HSE06 run on w-AlN, Zn_Al–H_i, charge +1, spin 1/2, about Cs symmetry, nucleus: N with 3 Al at 1.90 to 1.94 Å and 1 Zn at 2.04 Å, with the most spin finished: a_iso(¹⁴N) = 12.9 MHz, ¹⁴N dipolar HFCC A_dip (A∥ = A_iso + 2A_dip) = 23.9 MHz, ¹⁴N NQCC = 4.77 MHz, asymmetry parameter η = 0.10, spin-up minus spin-down electron count in the atom's Voronoi cell = 0.495 electrons, atomic s spin population ρs (PAW sphere) = 0.011 electrons